DFT results

Crystal & Space group & System & Method & Result \\
\hline
LiScO2 & I41/amd & - & evGW0 & theoretical band gap 7.25 eV \\
PbHgF6 & R-3 & - & r2SCAN+rVV10 & magnetic moment per atom 0.00 μB per atom \\
LiSi2BO6 & C2, monoclinic & neutral vacancy on the Si sublattice (VSi), Si-rich conditions & r²SCAN & formation energy E_f 12.95 eV \\
Si: silicon with 2 B added and 3 Si removed, in charge state −2, structure f95c9c & - & - & PBEsol & net change in energy since the start -0.11 eV \\